First-principles data

1. Y2CaTe2Br4 (C2/m): r2SCAN+rVV10 highest hole effective mass in any crystal direction 19.59 m_e, separation ΔE between the top valence band and the next lower band at the hole band edge 0.49 eV, smallest splitting between the lowest and next conduction bands near the conduction band minimum 0.25 eV, smallest energy separation to the next band among states near the valence band maximum 0.25 eV, smallest effective mass of holes parallel to the layers 0.28 m_e, valence-band effective mass ratio of the heaviest to the lightest in-plane direction 8.9
2. BaRa2I3F3 (P4/nmm): HSE06 calculated bandgap 5.19 eV